First-principles data

Formula & Case & Method & Remark & Surface distortion energy [eV] & Adsorbate deformation energy [eV] & Adsorbate-surface interaction energy relative to the deformed fragments [eV] & non-local dispersion part of the adsorption energy [eV] \\
\hline
EtCOOH adsorbed on dried amorphous SiO2, with strained, exposed Si and 1.4 free OH per nm² & coverage 0.69 per nm², intact & r2SCAN+rVV10 & one small patch, and a learned potential made the glass; the surface is metastable, as it has a lower form; at best metastable, as a reacted form is lower in r2SCAN+rVV10 & 1.38 & 0.67 & -3.71 & -0.29 \\